DFT results

- TaPtSe4 (space group P-3m1, #164), P-3m1 ordered phase, 50% dissimilar pairs: r²SCAN+D3(BJ) volume 22.5 Å³/atom